Compound  System  Functional  Remark  log10(k_rev/s⁻¹) at 300 °C, per site at unit coverages  log₁₀ of the reaction probability per gas-surface collision at 300 °C, without blocking by the layer
the reaction H2O* → OH* + H* on Ru(0001) precovered with 11.8 O per nm²  1.02 nm² cell  harmonic transition-state theory on optB88-vdW//rev-vdW-DF2  the same calculation in rev-vdW-DF2 missed its lab check on clean surfaces' barriers  9.4  -5.9